First-principles data

formula; symmetry; system; theory; remark; surface energy per unit area [J/m^2]
PtZrGe; Pnma, orthorhombic; (010) facet, 5.9 Å thick; PBEsol; -; 2.24
LaBiO3; R-3; (0001) surface, 9.9 Å film; vdW-DF-cx; -; 1.23
Heusler InPt2Sc; -; (110) facet, 9.2 Å thick; HSE06; doubtful: it includes the strain energy of another functional's geometry; 1.14
Pd4Cu3Al2; P-3m1; (10-11) surface, 9.9 Å film; r2SCAN; -; 1.97
Nb2LaKO6; I-42m, tetragonal; (100) facet, 8.5 Å thick; r2SCAN; -; 1.32
CoZr2Si2; C2/m, monoclinic; (001) facet, 8.2 Å thick; PBEsol; -; 2.19
Mn2La3N5; Immm, orthorhombic; (100) facet, 7.2 Å thick; PBEsol; not the ground state; 1.52
Bi2Mg2Ba; I4/mmm, tetragonal; (101) facet, 4.4 Å thick; HSE06; -; 0.44